Simulation summary

| formula | space group | method | G$_{VRH}$ [GPa] | Young's modulus (Voigt–Reuss–Hill average) [GPa] |
|---|---|---|---|---|
| MgGeC2N4 | C2/m | PET-OMAD-S (machine-learned potential) | 36.10 | 96.14 |